{"formula": "Pnma CuSbS2(001) on Pm-3m SrZrO3(100)", "xc": "r2SCAN+rVV10 with HSE06 band edges", "valence band offset Ev(CuSbS2) − Ev(SrZrO3) [eV]": 1.13, "conduction band offset Ec(CuSbS2) − Ec(SrZrO3) [eV]": -2.08}
{"formula": "WB2(0001)/Nb3Sn(110) stack", "xc": "r2SCAN+rVV10", "W_sep [J/m^2]": 4.71, "shortest film–substrate distance [Å]": 2.23, "contact potential difference Φ(WB2) − Φ(Nb3Sn) [eV]": 2.68}
{"formula": "VRh3/BeTe(001)", "xc": "r²SCAN", "interface energy [J/m^2]": 0.53}
{"formula": "Zr3Au/SiGe(110)", "xc": "r²SCAN", "interface energy [J/m^2]": -0.93}
{"formula": "NiAl(110) coating on polar orthorhombic hafnia-type ZrO2(110)", "xc": "r2SCAN+rVV10", "remark": "this method failed a lab check: a work of adhesion's change between two substrates", "W_sep [J/m^2]": 1.68, "adhesion energy Wad (capped at twice the metal's surface energy) [J/m^2]": 1.68, "wetting angle θ [°]": 99}
{"formula": "Ag(111) coating on MgTiO3(10−14)", "xc": "r2SCAN+rVV10 with HSE06 band edges", "electron injection barrier [eV]": 1.23}
{"formula": "TaPt3/ZnO(10-10)", "xc": "r²SCAN", "interface energy [J/m^2]": 1.08}
{"formula": "F-43m GaP(110) on C2/m SrBi2O4(100)", "xc": "r2SCAN+rVV10", "W_sep [J/m^2]": 0.37, "shortest film–substrate distance [Å]": 1.89, "interfacial dipole energy [eV]": 1.38}
{"formula": "VPd2/InAs(100)", "xc": "r2SCAN with HSE06 band edges", "remark": "this method failed its lab check", "electron injection barrier [eV]": -0.35, "hole injection barrier [eV]": 0.60}
{"formula": "film of CuInSe2(110) on CuAlTe2(110), lattice match 3", "xc": "r2SCAN+rVV10", "remark": "this method missed its lab check", "valence band offset Ev(CuInSe2) − Ev(CuAlTe2) [eV]": -0.05, "conduction band offset Ec(CuInSe2) − Ec(CuAlTe2) [eV]": -1.60}
{"formula": "amorphous Ti0.9Nb0.1O2.05 on a GaN substrate", "xc": "r2SCAN with hybrid band edges", "remark": "a learned potential made the glass", "VBO (barrier for holes from GaN into Ti0.9Nb0.1O2.05) [eV]": 0.887}
{"formula": "crystalline W3Hf deposited on amorphous ZrO2, interfacial oxygen 4.5 nm⁻²", "xc": "r²SCAN", "remark": "a learned potential made the glass", "separated-electrode WF [eV]": 4.588, "rigid work of separation [J/m^2]": 3.339}
{"formula": "film of AlP(110) on RbNdO2(10-14)", "xc": "r2SCAN+rVV10 with HSE06 band edges", "remark": "4f levels left out", "valence band offset Ev(AlP) − Ev(RbNdO2) [eV]": 1.92, "conduction band offset Ec(AlP) − Ec(RbNdO2) [eV]": -0.61}
{"formula": "amorphous Tb0.7B0.3O1.5 on a GaN substrate", "xc": "r²SCAN", "remark": "a learned potential made the glass", "insulator density [g cm⁻³]": 6.713, "electronic contribution to the insulator's dielectric constant": 3.435}
{"formula": "amorphous P0.8Sc0.2O2.3 on an InP substrate", "xc": "dielectric-dependent PBE0", "remark": "a learned potential made the glass; this method failed its lab check", "calculated insulator band gap [eV]": 8.855}
{"formula": "P-31m SrSb2O6(10-12) on Cmc21 SrBi2Ta2O9(100)", "xc": "r2SCAN+rVV10", "W_sep [J/m^2]": 1.34, "shortest film–substrate distance [Å]": 2.01, "interfacial dipole energy [eV]": 2.13}